Computed values

GGA-PBEsol predicts that C4 Er1 Hf1 (Pmmm) ((010) in-plane biaxial strain of +1%) has a lattice parameter a of 2.733 angstrom, a unit-cell edge length b of 3.608 angstrom, a unit-cell parameter c of 6.197 angstrom, a ρ_calc of 10.70 g/cm³, a ⟨d_NN⟩ of 1.895 angstrom and a shortest bond length from Hf to its first coordination sphere of 2.380 angstrom. GGA-PBEsol gives Hf1 Mo1 Na2 O6 (R3) (+1% uniaxial strain parallel to [1-100]) a lattice parameter a of 5.541 angstrom, a unit-cell parameter c of 13.58 angstrom, a ρ_calc of 5.779 g/cm³, a ⟨d_NN⟩ of 2.021 angstrom, a shortest bond length from Na to its first coordination sphere of 2.401 angstrom and a longest Na bond length in the first coordination shell of 2.427 angstrom. GGA-PBEsol predicts that ordered Cd0.2Zn0.8S0.8Se0.2 (R3m) has a lattice parameter a of 3.887 angstrom, a unit-cell parameter c of 47.96 angstrom, a ρ_calc of 4.615 g/cm³, a ⟨d_NN⟩ of 2.349 angstrom, a shortest bond length from S to its first coordination sphere of 2.312 angstrom and a longest S bond length in the first coordination shell of 2.513 angstrom. r²SCAN gives Hf1 Nb1 O8 Ta2 (Imm2) a lattice parameter a of 6.804 angstrom, a unit-cell edge length b of 6.939 angstrom, a unit-cell parameter c of 6.088 angstrom, a ρ_calc of 8.796 g/cm³, a ⟨d_NN⟩ of 2.014 angstrom and a shortest bond length from Ta to its first coordination sphere of 1.953 angstrom.